Calculations on the reaction Si-H* + SiCl4 → Si-SiCl3* + HCl (ligand exchange on a hydrogen-ended surface) on Si0.5Ge0.5 (100) (2x1, H termination, 1 H/dimer atom) (periodic surface cell, 1.22 nm²) with transition-state theory on ωB97M-V//r²SCAN+rVV10 (remark: not checked against measurements; one random arrangement of the alloy) yield a common logarithm of the rate constant in s⁻¹ for the adsorbed reactant to cross the barrier at 300 °C of -5.5 and a common logarithm of the rate constant in s⁻¹ for the adsorbed reactant to cross the barrier at 400 °C of -2.7.